Within RPBE, hafnium diffusion along the Σ11 (113)[11̄0] symmetric tilt grain boundary in face-centered cubic rhodium (remark: the same calculation in r2SCAN missed its lab check) is found to have an Em of the Hf–vacancy complex on Rh sites, ∥ [11̄0] of 1.34 eV and an Em of the Hf–vacancy complex on Rh sites, ∥ [332̄] of 2.07 eV.